With B3LYP, we obtain for Ti_Cu in roquesite (CuInS2) (25% Ti substitution) (remark: doubtful: the cell isn't fully relaxed) a calculated largest Eg near the Fermi energy of 0.327 eV, a calculated gap between the highest occupied and lowest unoccupied levels of 0.000 eV, a cell spin magnetic moment of 2 μ_B and a largest local spin magnetic moment μ_spin of 1.519 μ_B. Experimentally, undoped CuInS2 (I-42d) has a band gap of 1.55 eV (bulk).
Calculations on a (11-20)-oriented surface of rhombohedral intermetallic Rh3Co4 in R-3m (6.5 Å thick film) with DFT (LDA) (remark: doubtful: it includes the strain energy of another functional's geometry) yield an E_surf of 3.0 J m⁻².
Calculations on monoclinic barium bismuth oxide (Ba5Bi2O2) in C2/m with DFT-PBEsol yield a directional harmonic mean hole mass ⟨1/mh*⟩⁻¹ of 0.983 m_e.
With DFT (LDA), we obtain for MgZrSb2 in P-3m1 (remark: doubtful: it includes the strain energy of another functional's geometry) a ΔHf of -0.5 eV per atom.